According to rev-vdW-DF2, the Ir_Si defect 0.6 Å beneath the Ni-terminated (100) surface of δ-Ni2Si (b < a < c setting) has a vertical offset of Ir above the highest atoms of the clean substrate of -1.21 Å, an off-site displacement of Ir of 0.61 Å, an Ir–Ni NN distance of 2.41 Å, an Ir–Si NN distance of 2.52 Å, a QTAIM charge of Ir of -0.54 e and a maximum atomic displacement d_max in the host of 0.41 Å.

According to rev-vdW-DF2, Ir in place of one Nb atom 1.2 Å below the Si-terminated NbSi2(10-12) surface has a vertical offset of Ir above the highest atoms of the clean substrate of -1.44 Å, an off-site displacement of Ir of 0.26 Å, an Ir–Si NN distance of 2.45 Å, an Ir–Nb NN distance of 3.01 Å, a QTAIM charge of Ir of -1.25 e and a maximum atomic displacement d_max in the host of 0.12 Å.